Simulation summary

With r2SCAN, we obtain for InSn (space group P-3m1, no. 164) (4 + 4 superlattice) (remark: doubtful: the k-mesh, or the interpolation on it, may be too coarse) a nearest-neighbor distance averaged over all atoms of 3.337 angstrom, a unit-cell parameter a of 3.353 angstrom and a c-axis lattice parameter of 21.92 angstrom.
Calculations on Cs3Rb3Se5Te (space group P31m, no. 157) (1 + 1 superlattice) with PBEsol yield an atomic volume of 41.0 Å^3/atom.
Calculations on MoN2Ta2W (space group P4mm, no. 99) (1 + 1 superlattice) with PBEsol yield a ΔE_f of -0.88 eV/atom.
Calculations on a two-dimensional crystal of Sc2Se3 with HSE06+D3 yield a computed lowest direct band-gap energy E_dir of 3.017 eV.
Calculations on Cu2Pd3 (space group R-3m, no. 166) with PBEsol yield a mean density of states in a window of roughly ±0.4 eV centred on E_F of 0.929 states/eV per atom.
With LDA, we obtain for AsCr4P (space group P4/nmm, no. 129) (2 + 2 superlattice) (remark: not the ground state) a total magnetic moment per atom of 1.05 μ_B/atom.
With PET-OMAD-S (machine-learned potential), we obtain for KNaCu2Te2 (space group P-3m1) an elastic constant C44 of 12.44 GPa, a VRH Poisson's ratio of 0.244, a v_L (polycrystal) of 3.489 km/s, a v_t (polycrystal) of 2.031 km/s and an elastic Debye temperature θ_D of 227.5 K.
With TPSS, we obtain for AsPSbY3 (space group P4/mmm, no. 123) (1 + 1 superlattice) (remark: doubtful: the k-mesh, or the interpolation on it, may be too coarse) a mean density of states in a window of roughly ±0.4 eV centred on E_F of 0.119 states/eV per atom.